[r2SCAN] low-density a-InGaZnO4 (ρ = 5.53 g/cm³), In atom (bonded to 6 O; 3.75 Å from the defect) at interstitial H (charge -1; as H on metal; nearest metals In at 1.8 Å, In at 2.3 Å, Ga at 3.2 Å, Zn at 3.5 Å and Ga at 3.5 Å) (remark: not checked against measurements; a learned potential made the glass; usually not the lowest form at this charge; without the cell's charged background, about 0.2 eV higher per unit of positive charge; with the core hole its sign may differ): initial-state In 1s binding-energy shift (relative to its element's mean in the defect-free film) = -0.29 eV, initial-state In 1s binding-energy shift (relative to the same atom without the defect) = -0.20 eV